Calculated properties

According to DFT (r2SCAN), H interstitial in 1:1:4 (In:Ga:Zn) amorphous In-Ga-Zn oxide (q = +1, H attached to an O that binds Zn at 1.95 Å and 1.96 Å, with the second-nearest O 2.54 Å from H) (remark: a learned potential made the glass; this method's wavenumbers just missed their lab check) has a ν_O-H (harmonic) of 3702 cm⁻¹, an O-H bond length of 0.968 angstrom and a Bader charge of H of 0.58 e. At the HSE06-D3//r²SCAN+rVV10 level, SiHCl3 adsorbed on bare amorphous InGaZnO4 (coverage 0.86 per nm², reacted: split into SiHCl2 (on O and Zn) and Cl (on Ga), 1 Si-Cl bond opened) (remark: not checked against measurements; one small patch, and a learned potential made the glass; other products may be lower) shows an energy of reactive adsorption from the gas phase, negative for exothermic adsorption of -3.24 eV. At the r²SCAN ΔSCF on HSE06 geometries level, a Hf atom (bonded to 7 O at 1.98 to 2.32 Å; 7.1 Å into the amorphous HfSiO4 from the interface) in a stack of HfSiO4 on Si(001) (remark: atoms' shifts narrowly missed their lab check; one small model of the interface; a final state kept from drawing electrons into an empty level; the frozen core made Hf's shifts 21% too large in test molecules) shows a Hf 4f core-electron binding energy shift (ΔCEBE), with the a-HfSiO4 interior average set to zero of 0.00 eV. At the transition-state theory on rev-vdW-DF2//r²SCAN+rVV10 level, the reaction O-H* + AlHMe2 → O-AlMe2* + H2 (AlHMe2 = hydridodimethylaluminium) on methyl-terminated amorphous SiO2 with residual OH (2.8 Si-CH3 and 1.4 OH per nm²), a model of SiOCH (cell footprint 1.45 nm², gas pressure set to 10 Pa) (remark: this method missed its lab check on sticking probabilities; one patch of a glass that a learned potential made; the slab may have a lower form) shows an Arrhenius activation energy of the surface reaction starting from the adsorbed state at 250 °C of 0.28 eV, a log10[k(250 °C)/s⁻¹] for the adsorbed precursor state reacting of 10.1, a log10 of the reverse rate constant in s⁻¹ at 250 °C of -0.6 and a log10 of the fraction of impinging molecules that react at 250 °C of 0.0. At the PBEsol ΔSCF on r²SCAN+rVV10 geometries level, a Mo atom (bonded to 2 O and 2 Cl, and to 2 O of the surface) of intact adsorbed MoO2Cl2 on pristine (001) facet of m-HfO2 (coverage = 0.95/nm2) (remark: its lab check passed, but had no case like this; the surface is metastable, as it has a lower form; partly dissociated, with a bond stretched by over 18%; its calibration, in a metal, may not carry over; at best metastable, as a reacted form is lower; a bond of the surface opens; less sure, as electrons probably drifted into a level that the hole pulls down; functionals disagree widely; less sure for a transition metal in a compound) shows a Mo 3d5/2 core-level binding energy (CLBE, from the surface's pre-adsorption vacuum level, aligned to one measured peak) of 237.56 eV. At the DFT (r2SCAN) level, slip by 1/3[-12-10] on (10-10) in Os in P63/mmc, no. 194 (ε⊥ = −3% (tension positive), energies as enthalpies at the resulting constant normal stress) (remark: not checked against measurements) shows an unstable stacking-fault energy, relaxed only along the normal of 2127 mJ/m², a u_max/u_slip on the γ-line, with relaxation only perpendicular to the slip plane of 0.45 and a maximum restoring stress, relaxation along the plane normal only of 30.54 GPa. At the DFT (r2SCAN) level, an In atom (neighbours O at 2.03, 2.06, 2.23, 2.29, 2.31 and 2.35 Å; nearest metal Zn at 2.99 Å; 2.68 Å from the defect) at interstitial H (charge +1; as a hydroxyl; nearest metals In at 2.7 Å, In at 2.7 Å, In at 2.8 Å, In at 3.2 Å and Ga at 3.4 Å) in amorphous In-Ga-Zn-O (In:Ga:Zn = 2:1:1) (remark: not checked against measurements; a learned potential made the glass; without the cell's charged background, about 0.2 eV higher per unit of positive charge; with the core hole its sign may differ) shows an In 1s BE shift (initial state only) vs. mean In BE of the defect-free film of 0.16 eV and an initial-state indium 1s core-electron binding energy minus that of the same atom without the defect of 0.42 eV. According to CCSD(T)//ωB97X-D3(BJ), the gas-phase dissociative electron attachment e⁻ + MoS2 → MoS + S⁻ (remark: not checked against measurements; some of this molecule's thresholds have a large triples correction) has a 0 K thermochemical threshold energy of 2.69 eV. According to HSE06 on r²SCAN geometries, an O atom (bonded to 3 In; 2.43 Å from the defect) at interstitial H (charge +1; as a hydroxyl; nearest metals In at 2.6 Å, In at 2.7 Å, In at 2.7 Å, Ga at 2.9 Å and In at 3.0 Å) in amorphous In-Ga-Zn-O (In:Ga:Zn = 10:1:1) (remark: such values missed their lab check; a learned potential made the glass) has a C_Q(¹⁷O) of 5.89 MHz. According to DD-RSH-CAM, interstitial Cr in As2Se3 in C2/m (remark: this charge state isn't settled) has a closest chromium–selenium distance, charge state +2 of 2.60 angstrom and a closest chromium–arsenic distance, charge state 0 of 2.49 angstrom. According to LAK on r²SCAN geometries, an O atom (bonded to 2 In, 1 Ga and 1 Zn; 3.12 Å from the defect) at an O vacancy holding two H (charge 0; as two H on metals; the missing O was bonded to 3 In and 1 Zn; nearest metals In at 1.9 Å, In at 2.5 Å, In at 2.5 Å, Zn at 2.6 Å and In at 3.6 Å) in amorphous In-Ga-Zn oxide (In:Ga:Zn = 5:1:3) (remark: such values missed their lab check; a learned potential made the glass; the sign means little, as η is near 1) has a C_Q(¹⁷O) of -1.28 MHz. According to RPBE, interstitial C diffusion in Pt (path: the lowest for long-range travel) (remark: the same calculation in PBEsol missed its lab check) has a ΔP_min, lowest principal value of the transition-state elastic dipole tensor less the orientational average of the ground-state one (P > 0 for expansion) of -5.4 eV, an intermediate principal value of the saddle-point elastic dipole tensor relative to the orientation-averaged ground state (positive = expansive) of 3.0 eV and a max. principal value of the migration dipole tensor, transition state minus orientational average of the ground state (> 0 for expansion) of 3.0 eV. According to rev-vdW-DF2//r²SCAN+rVV10, the reaction N(surface) + 3 HF(g) → 3 F(surface) + NH3(g) on formerly bare AlN(10-10) after exchanging 1.1 N per nm² for F at 3 F per N (0.93 nm² supercell) (remark: not checked against measurements) has a mean reaction energy between zero coverage and this coverage of -6.53 eV. According to HSE06-D3//r²SCAN+rVV10, aniline adsorbed on bare α-Al2O3(0001) (adsorbed without dissociation, 0.73/nm²) has an Ead (negative values indicate attraction to the surface) of -2.39 eV. According to LAK on r²SCAN geometries, an O atom (bonded to 4 In; 3.62 Å from the defect) at interstitial H (charge -1; as a hydroxyl; nearest metals Ga at 2.4 Å, In at 2.6 Å, In at 2.7 Å, In at 2.8 Å and In at 3.2 Å) in amorphous In-Ga-Zn oxide (In:Ga:Zn = 4:1:1) (remark: such values missed their lab check; a learned potential made the glass; metals trap two of the electrons, and in HSE06 such forms are almost never as stable as charge +1; includes a lasting rearrangement of the glass) has a C_Q(¹⁷O) of -2.10 MHz. According to transition-state theory on RPBE, the Ru monomer on a monolayer of Zn strained pseudomorphically to Cu(100) (remark: not checked against measurements; the adatom is metastable, as it's lower once it enters or rearranges the surface; the adatom is partly embedded, or the surface buckles under it; functionals disagree on its spin; the added element's arrangement is assumed; the prefactor is assumed, and may be tenfold off) has a rate per path of the adatom exchange mechanism with a surface-layer atom at 25 °C of 160000 s⁻¹, a rate per path of the adatom exchange mechanism with a surface-layer atom at 100 °C of 6.7e+06 s⁻¹, a rate per path of the adatom exchange mechanism with a surface-layer atom at 250 °C of 5.2e+08 s⁻¹ and a rate per path of the adatom exchange mechanism with a surface-layer atom at 400 °C of 6.1e+09 s⁻¹.